## Sn2Ni2SrBa (Cm), (1+1) SL
DFT-r2SCAN results
ΔEf: -0.48 eV/atom

## SrPtSn2Ge (I4mm)
DFT-HSE06 results
ΔEf: -0.67 eV/atom

## A15 Mo3Si (Pm-3n)
OFR2 results
remark: doubtful: it includes the strain energy of another functional's geometry
ΔEf: -0.31 eV/atom
measured: formation enthalpy = -116.3 kJ/mol, or -0.3013 eV/atom (cubic, 298 K)

## Co2Ru2MoNb (P-6m2), (1+1) SL
DFT-r2SCAN results
ΔEf: -0.06 eV/atom

## CrHfC2 (I41/amd)
DFT-PBEsol results
ΔEf: -0.27 eV/atom

## La2Pt2CuAuZn4 (P-4m2), 1 + 1 superlattice
DFT-r2SCAN results
ΔEf: -0.68 eV/atom

## Pt2Mo-type Ni2Mo (Immm)
PET-OMat-S (machine-learned potential) results
ΔEf: -0.09 eV/atom

## AgCd4 (I4/m)
DFT-r2SCAN results
ΔEf: 0.01 eV/atom